{"formula": "β-Ga2O3", "case": "Ir replacing Ga (IrGa), charge +1, spin 1/2, on the Ga site with 6 O at a mean 2.00 Å, about Cs symmetry, nucleus: Ga with 6 O at 1.91 to 2.14 Å, 3.13 Å from the atom with the most spin, mean of 2 alike", "xc": "HSE06", "remark": "the isotropic part lacks core polarization", "A_iso(⁶⁹Ga) [MHz]": 21.6, "axial hyperfine coupling constant b of ⁶⁹Ga (with A∥ = a + 2b) [MHz]": 1.23}
{"formula": "GaN", "case": "pair made of Zn replacing Ga and In replacing Ga (ZnGa–InGa), charge 0, spin 1/2, about Cs symmetry, nucleus: Ga with 4 N at 1.93 to 1.96 Å, 1.95 Å from the atom with the most spin, mean of 2 alike", "xc": "HSE06", "remark": "the isotropic part lacks core polarization", "A_iso(⁶⁹Ga) [MHz]": -83.3, "axial hyperfine coupling constant b of ⁶⁹Ga (with A∥ = a + 2b) [MHz]": 2.23}
{"formula": "GaAs", "case": "pair made of a vacant As site and C replacing As (VAs–CAs), charge -1, spin 1/2, about C1 symmetry, nucleus: Ga with 3 As at 2.50 to 2.65 Å and 1 Ga at 2.84 Å, 3.51 Å from the atom with the most spin", "xc": "HSE06", "remark": "this charge is never the stable one; the isotropic part lacks core polarization", "A_iso(⁶⁹Ga) [MHz]": 205, "axial hyperfine coupling constant b of ⁶⁹Ga (with A∥ = a + 2b) [MHz]": 9.32}
{"formula": "zinc-blende GaP", "sg": "F-43m", "case": "Si on Ga's site next to Si on Ga's site, charge +1, spin 1/2, about C2v symmetry, nucleus: Ga with 4 P at 2.35 to 2.39 Å, 3.78 Å from the atom with the most spin, mean of 4 alike", "xc": "HSE06", "remark": "the isotropic part lacks core polarization", "A_iso(⁶⁹Ga) [MHz]": 15.3, "axial hyperfine coupling constant b of ⁶⁹Ga (with A∥ = a + 2b) [MHz]": -0.64}